Calculated properties

crystal	symmetry	system	method	remark	solute–vacancy binding energy (positive = attractive) [eV]
PtAl2 (platinum dialuminide)	#225	vacancy-assisted La migration, substituting for Al, as a complex with a vacant Al site	RPBE on r2SCAN geometries	not checked against measurements; may not be converged with the cell's size; the host rearranges differently round the pair and the lone vacancy	1.26
RuAl (ruthenium aluminide)	#221	vacancy-assisted Ir migration, substituting for Ru, as a complex with a vacant Ru site	RPBE on r2SCAN geometries	not checked against measurements	0.04